Calculated properties

Within DFT-PBEsol, the cubic ScNi₂Sb (110) surface in Fm3̄m, No. 225 (8.7 Å film) is found to have an average nearest-neighbor distance of 2.552 Å, an extent of the slab's atomic coordinates along the surface normal of 6.918 Å and a shortest interatomic distance of 2.507 Å.